Task: estimate the r2SCAN+rVV10 result for interstitial Ag in monoclinic As2Se3 [P21/c].
Answer: distance from the Ag atom to its nearest neighbour, Se (charge +1) 2.70 Å and distance from the Ag atom to its nearest neighbour, As (charge -1) 2.49 Å